Simulation summary

| Compound | Space group | measured | Method | Result |
|---|---|---|---|---|
| CaSnF6 | Fm-3m, cubic | - | r2SCAN+rVV10 | density 3.06 g/cm³; energy above competing phases 6 meV/atom; cohesive energy 4.71 eV/atom |
| LiTbW2O8 | P1 | - | r²SCAN | density 7.43 g/cm³ |
| LaPdGe3 | I4mm, tetragonal | - | r²SCAN | density 7.58 g/cm³; energy above competing phases 2 meV/atom; cohesive energy 4.64 eV/atom; states at Fermi level 0.23 per eV per atom |
| CuCrO2 (cuprous chromite) | R-3m, rhombohedral | - | r2SCAN+U | density 5.62 g/cm³; energy above competing phases -50 meV/atom |
| LaN (lanthanum nitride) | R3m, rhombohedral | LaN (Fm-3m): cohesive energy = 289 kcal/mol (six-coordinate structure); LaN (phase not stated): density = 6.85 g/cm³ (theoretical density, cubic) | r2SCAN+rVV10 | density 6.84 g/cm³; energy above competing phases -198 meV/atom; cohesive energy 6.10 eV/atom |
| Pd5AlI2 | I4/mmm, tetragonal | density = 8.405 g/cm³ (single crystal, X-ray density, X-ray diffraction) | r2SCAN+rVV10 | density 8.33 g/cm³; energy above competing phases 6 meV/atom; cohesive energy 4.04 eV/atom; states at Fermi level 0.33 per eV per atom |
| LaAu2 | Imma, orthorhombic | - | r2SCAN+rVV10 | density 12.53 g/cm³; energy above competing phases -46 meV/atom; cohesive energy 4.81 eV/atom; states at Fermi level 0.77 per eV per atom |
| LiLa2N6 | C2/m, monoclinic | - | r²SCAN | density 4.41 g/cm³; cohesive energy 4.96 eV/atom; states at Fermi level 0.53 per eV per atom |
| K2ZnTiSe4 | C222, orthorhombic | - | r2SCAN+rVV10 | density 4.00 g/cm³; energy above competing phases 53 meV/atom; cohesive energy 3.65 eV/atom |
| HoBiHg2O6 | R-3, rhombohedral | - | r²SCAN | density 10.22 g/cm³; energy above competing phases 41 meV/atom |
| LiMnSb | P4/nmm, tetragonal | - | r2SCAN+rVV10 | density 5.24 g/cm³; energy above competing phases 119 meV/atom; cohesive energy 3.01 eV/atom; states at Fermi level 0.18 per eV per atom |
| Hf2Pb | I4/mmm | - | PBEsol | density 13.95 g/cm³; states at Fermi level 0.80 per eV per atom |
| ThTeO5 | Immm, orthorhombic | - | r²SCAN | density 6.99 g/cm³; energy above competing phases 50 meV/atom; cohesive energy 5.52 eV/atom |
| Li2AuSn | F-43m, cubic | - | PBEsol | density 8.20 g/cm³; states at Fermi level 0.25 per eV per atom |
| KTaO3 (potassium tantalum oxide) | Pm-3m, cubic | density = 7.012 g/cm³ (cubic perovskite) | r²SCAN | density 7.01 g/cm³; energy above competing phases -92 meV/atom; cohesive energy 6.39 eV/atom |
| Be(N3)Cl | P2/c | - | r²SCAN | density 1.88 g/cm³; energy above competing phases 310 meV/atom; cohesive energy 4.29 eV/atom |
| YBr4O2(ClO2) | P-1, triclinic | - | r2SCAN+rVV10 | density 3.95 g/cm³; cohesive energy 3.10 eV/atom |
| RbSrSb | P4/nmm, tetragonal | - | r2SCAN+rVV10 | density 3.63 g/cm³; energy above competing phases 29 meV/atom; cohesive energy 2.81 eV/atom |
| Na2InSn | P-6m2, hexagonal | - | r2SCAN+rVV10 | density 3.88 g/cm³; energy above competing phases 81 meV/atom; cohesive energy 2.28 eV/atom; states at Fermi level 0.18 per eV per atom |
| Sr2CuO2Cl2 (strontium copper oxychloride) | I4/mmm, tetragonal | - | r²SCAN | density 4.59 g/cm³; energy above competing phases -21 meV/atom; cohesive energy 4.62 eV/atom |
| LaZnSb2 | P4/nmm | - | r2SCAN+rVV10 | density 7.12 g/cm³; energy above competing phases 66 meV/atom; cohesive energy 3.64 eV/atom; states at Fermi level 0.36 per eV per atom |
| YCd2In | P4/mmm, tetragonal | - | r²SCAN | density 7.47 g/cm³; energy above competing phases 27 meV/atom; cohesive energy 2.56 eV/atom; states at Fermi level 0.59 per eV per atom |
| GeSbTe3 | R3m | - | optB86b-vdW | density 6.41 g/cm³; energy above competing phases 28 meV/atom; states at Fermi level 0.57 per eV per atom |
| LiPt2Cu | P-3m1, trigonal | - | r²SCAN | density 13.97 g/cm³; cohesive energy 4.60 eV/atom; states at Fermi level 0.332 per eV per atom |